Formula; Space group; Case; Theory; Remark; Result; lab value
B3KS5; P1, no. 1; uniaxial [010] strain of -1.2%; DFT-LDA; -; calculated band gap 2.42 eV; -
Cu3GeLa2; Pmm2, no. 25; -; PET-MAD-S 1.6 (machine-learned potential); without LO-TO splitting; highest phonon wavenumber at q = 0 (without LO–TO splitting) 223 cm^-1; -
Cu2HgSSnTe3; Cm, no. 8; external pressure of 4.5 GPa; r²SCAN; -; cell volume per atom 25.9 Å³ per atom; -
SSeZr; P3m1, no. 156; external pressure of 3 GPa; PET-OMat-S+D3(BJ) (machine-learned potential); -; cell volume per atom 21.6 Å³ per atom; -
Br6Li3Lu; R3, no. 146; -; DFT-LDA; -; calculated band gap 4.28 eV; -
Cr2SiMoC4; P3m1; -; r²SCAN; -; total magnetic moment per atom 0.55 Bohr magnetons per atom; -
CdCu2O3; Pmmn, no. 59; -; MACE-MPA-0 (machine-learned potential); -; frequency of the highest optical mode at Γ in the computed cell 514.4 cm^-1; -
Sb4SnY3; Pm-3m, no. 221; -; GGA-PBEsol; doubtful: the cell and its end members may not have kept one structure; ΔE_mix vs. Fm-3m SnSb and Fm-3m YSb 75.77 meV/atom; -
AgCuZn; P3m1, no. 156; -; GGA-PBEsol; -; "elastic stiffness coefficient c13 88.55 GPa; elastic stiffness coefficient c33 210.3 GPa; elastic stiffness coefficient c44 35.80 GPa; Drude plasma energy ħω_p averaged over directions 8.646 eV; ħω_p,ab 8.399 eV; intraband plasma frequency ω_p (E ∥ c) 9.119 eV"; -
Ni3PdSi4; Amm2, no. 38; -; HSE; -; calculated band gap 0.00 eV; -
Co2CrIn Heusler alloy; -; -; r²SCAN; -; total magnetic moment per atom 0.88 Bohr magnetons per atom; saturation moment per atom = 0.275 μB (Heusler)
Ga2TaTi4V; I4/mmm, no. 139; -; r²SCAN; -; softest optical mode frequency at q = 0 (negative if unstable) 93.10 cm^-1; -
Al2CuYZn; I4mm, no. 107; -; MACE-MPA-0 (machine-learned potential); -; heat of formation -0.44 eV/atom; -
TaVW2; P2/m, no. 10; -; SG4; -; cell volume per atom 15.5 Å³ per atom; -
Sc3RuAg2; P4/mmm; -1% uniaxial strain along [001]; rev-vdW-DF2; -; calculated band gap 0.00 eV; -
BaCu4La; P6/mmm, no. 191; -; rev-vdW-DF2; -; heat of formation -0.16 eV/atom; -
HfAlC2; P4/mmm; +2.4% uniaxial strain along [001], other dimensions held; HISS; without LO-TO splitting; highest phonon wavenumber at q = 0 (without LO–TO splitting) 625 cm^-1; -
AlNbO4; Pnc2, no. 30; uniaxial [100] strain of +1.6%; GGA-PBEsol; -; cell volume per atom 10.1 Å³ per atom; -
Br3Rh; C2/m, no. 12; -; rVV10; -; softest optical mode frequency at q = 0 (negative if unstable) 70.91 cm^-1; -
HgLiN; R3m, no. 160; -; DFT-LDA; -; cell volume per atom 13.2 Å³ per atom; -
CuV; P4/mmm, no. 123; -; optB86b-vdW; -; heat of formation 0.12 eV/atom; -
CoPdPt2; P4/mmm, no. 123; -; HSE; -; bulk modulus K 203 GPa; -
Ag2Fr2Te4Ti; C222, no. 21; -; GGA-PBEsol; -; cell volume per atom 35.0 Å³ per atom; -
YPd2Zn; Fm-3m; -; HISS; -; "density of states N(E) averaged over approximately E_F ± 0.2 eV 0.458 states/eV per atom; Fermi velocity averaged over the Fermi surface 8.208 10⁵ m/s"; -